Formula & Space group & Theory & Result \\
\hline
YCo5 & P6/mmm, No. 191 & a learned potential, on slabs that it relaxed and DFT didn't & weighted surface energy ⟨γ⟩ from the Wulff construction (slabs optimised with an ML potential, not with DFT) 2.27 J/m²; surface area share of the dominant form in the equilibrium morphology (slabs relaxed by ML potential, not DFT) 24 %; equilibrium morphology flatness from MLFF-optimised slabs without DFT re-optimisation 1; elongation of the Wulff construction from slabs optimized with a machine learning interatomic potential but not with DFT 1.103; ECS sphericity from MLFF-relaxed slabs without DFT relaxation 0.98 \\
Mn2Ni2GeSi & Pmc21, No. 26 & DFT (r2SCAN) & volume per atom 13 Å3/atom \\